Calculated properties

According to r2SCAN+U shifted to the HSE06 gap, SrEuNiWO6 (F-43m) has a n<sub>∞</sub> of 2.31, an optical dielectric constant of 5.35, a refractive index at 589 nm of 2.63, a photon energy hν at the 1 per micron onset of direct absorption of 1.92 eV, a calculated blueshift of the absorption onset from the bandgap of 0.09 eV and a photon energy hν at the 10 per micron onset of direct absorption of 1.97 eV.
According to r2SCAN, Zr<sub>3</sub>PdAl<sub>3</sub>Si<sub>2</sub> (P-62m) has an average volume per atom of 17.0 Å³ per atom.
At the GW (G0W0@r2SCAN) level, LiMnO<sub>4</sub>·3H<sub>2</sub>O (P6<sub>3</sub>mc) shows a calculated band gap E<sub>g</sub> of 4.87 eV.
According to r2SCAN, Mg<sub>6</sub>Sn<sub>5</sub>Bi (Immm) has a K<sub>0</sub> of 50 GPa.
According to HSE06, BaCaBi (P4/nmm) has a calculated band gap E<sub>g</sub> of 0.00 eV.
At the r2SCAN level, ScZr<sub>3</sub>O (Pm-3m) shows a plasma frequency of 4.20 eV, a √⟨v_F²⟩ of 3.54 ×10⁵ m/s and a ρ·λ of 10.4 ×10⁻¹⁶ Ω m².
At the r2SCAN level, CaMg<sub>4</sub>Ga<sub>2</sub> (P4<sub>2</sub>/mnm) shows an average Bader charge of Ca of 1.39 e, an average Bader charge of Mg of 1.20 e and an average Bader charge of Ga of -3.09 e.
At the HSE06 level, BiAs<sub>3</sub>S<sub>6</sub> (P2<sub>1</sub>/m) shows a calculated smallest valence-to-conduction band separation at the same k-point of 1.53 eV, a calculated band gap in the presence of spin-orbit coupling of 1.29 eV and a calculated lowest direct bandgap including spin-orbit interaction of 1.43 eV.